| Formula | Case | Theory | Remark | Shortest adsorbate-surface Cl(ads)···Ir(surf) contact (non-bonded) [Å] | Largest Δr(Si–Si) upon adsorption [Å] | Largest Si-Cl bond length change upon adsorption [Å] |
|---|---|---|---|---|---|---|
| Ir(111) with adsorbed Si2Cl6 and no other surface species or termination layer | 0.98 intact molecules per nm² | r²SCAN+rVV10 | at best metastable, as a reacted form is lower in r2SCAN+rVV10 | 3.22 | 0.035 | 0.009 |